Q: What does r2SCAN+rVV10 give for amorphous niobium titanium oxide (Nb0.87Ti0.13O2.435) (remark: a learned potential made the glass)?
A: The avg. CN of cations is 5.55, the average bond length is 1.952 angstrom and the formation energy relative to the pure elements is -2.88 eV atom⁻¹.

Q: What does r2SCAN+rVV10 give for a-BSiON (20.8 at.% B, 20.8 at.% Si, 29.2 at.% O and 29.2 at.% N) (remark: a learned potential made the glass)?
A: The avg. CN of cations is 3.49, the average bond length is 1.576 angstrom and the formation energy relative to the pure elements is -1.78 eV atom⁻¹.

Q: What does r2SCAN+rVV10 give for amorphous niobium lead oxide (Nb0.83Pb0.17O2.245) (remark: a learned potential made the glass)?
A: The avg. CN of cations is 5.62, the average bond length is 2.055 angstrom and the formation energy relative to the pure elements is -2.70 eV atom⁻¹.